formula, symmetry, method, result
MgNb2RuSe6, No. 10, r2SCAN+rVV10, formation enthalpy -0.93 eV/atom
chalcopyrite MgSiAs2, -, r2SCAN meta-GGA, cell volume per atom 23.4 Å³ per atom
YCu4In, No. 216, r2SCAN meta-GGA, ρ_calc 8.22 g/cm^3; cohesive energy Ec 3.99 eV/atom; DOS at EF 0.035 per eV per atom
Zr6Nb3C2N7, R-3m, r2SCAN meta-GGA, formation enthalpy -1.57 eV/atom
Be2AlGe2N5, No. 4, r2SCAN meta-GGA, calculated electronic band gap 4.17 eV
Ta3Si, No. 63, r2SCAN meta-GGA, cell volume per atom 17.0 Å³ per atom
CaFeAs2, P21/m, r2SCAN meta-GGA, G 41 GPa; Young's modulus E 100 GPa
GaZr2MoN5, No. 1, r2SCAN meta-GGA, formation enthalpy -1.19 eV/atom